Calculated properties

cubic Mg₆Si₂NF (space group Fm3̄m, No. 225), (111) biaxial strain, ε = +0.8% | LDA | E_strain: 0.873 meV per atom | average in-plane normal stress (+ tensile, − compressive): 1.251 GPa
monoclinic Cu₄Sb₄Se₃STe₄ (space group Pm, No. 6), (001) biaxial strain, ε = -3% | MACE-MPA-0+D3(BJ) (machine-learned potential) | E_strain: 9.396 meV per atom | average in-plane normal stress (+ tensile, − compressive): -1.997 GPa
tetragonal Pb₄HgTe₅ (space group I4/mmm, No. 139), (001) biaxial strain, ε = +2% | r²SCAN | E_strain: 7.888 meV per atom | average in-plane normal stress (+ tensile, − compressive): 1.784 GPa
tetragonal LuYTl₆ (space group P4/mmm, No. 123), +1.5% [100]/[001] shear strain | MACE-MPA-0 (machine-learned potential) | E_strain: 0.472 meV per atom | tangential stress: 0.376 GPa
rhombohedral Hg₂Zn₃S₅ (space group R3m, No. 160), -1% axial strain in the [11̄00] direction | GGA-PBEsol | E_strain: 0.475 meV per atom | uniaxial tensile stress (negative in compression): -0.636 GPa
tetragonal Sr₄ZnCdSi₄O₂S₁₂ (space group P4̄, No. 81), under uniaxial strain of +3% in the [100] direction, other dimensions fixed | GGA-PBEsol | E_strain: 4.905 meV per atom | uniaxial tensile stress (negative in compression): 2.310 GPa
tetragonal BaCu₂S₂ (space group I4/mmm, No. 139), under uniaxial strain of +1.5% in the [110] direction, other dimensions fixed | GGA-PBEsol | E_strain: 1.284 meV per atom | uniaxial tensile stress (negative in compression): 1.588 GPa
tetragonal Ti₇Bi (space group I4/mmm, No. 139), (110) biaxial strain, ε = +1.5% | MACE-MPA-0 (machine-learned potential) | E_strain: 5.631 meV per atom | average in-plane normal stress (+ tensile, − compressive): 3.269 GPa